Computed values

Q: What does PBEsol give for Hf2PdPt3 (P4mm)?
A: The formation energy is -0.98 eV per atom.

Q: What does PBEsol give for KMg4SbBi2 (P4/mmm)?
A: The formation energy is -0.39 eV per atom.

Task: estimate the PET-OMAD-S (machine-learned potential) result for Hf3MoN4 (I4/mmm).
Answer: formation energy -1.54 eV per atom

Q: What does rVV10 give for TaNbCo10 (C2/m) (remark: doubtful: it includes the strain energy of another functional's geometry)?
A: The formation energy is -0.08 eV per atom.

Q: What does PET-OMat-S (machine-learned potential) give for Ta2Ru3VN6 (P-6m2)?
A: The formation energy is -0.06 eV per atom.

Q: What does HSE06 give for SnSi4Ge3C2 (Imm2)?
A: The formation energy is 0.32 eV per atom.

Task: estimate the PET-OMat-S (machine-learned potential) result for ZrSnPtSe6 (Cm) (remark: doubtful: it includes the strain energy of another functional's geometry).
Answer: formation energy -0.66 eV per atom

Task: estimate the PBEsol result for Al3GaP2AsSb (Pmm2).
Answer: formation energy -0.34 eV per atom